DFT results

formula, symmetry, system, theory, result
Ge2LuPd2, "I4/mmm, #139", -, WC, density of states within about 0.2 eV of the Fermi level 0.497 states/eV per atom
BaSrCdTeO6, Cm, -, HSE06 hybrid DFT, formation energy -2.02 eV per atom
Ti3ReNi2, P4/mmm, -3% uniaxial strain along [100], GGA-PBEsol, lowest optical phonon at the zone centre (negative if imaginary) 100.0 cm⁻¹
Mg4Se5Zn, "I-4m2, #119", -, HSE06 hybrid DFT, calculated smallest direct gap 3.284 eV; hole mass (harmonic mean over directions) 0.545 m_e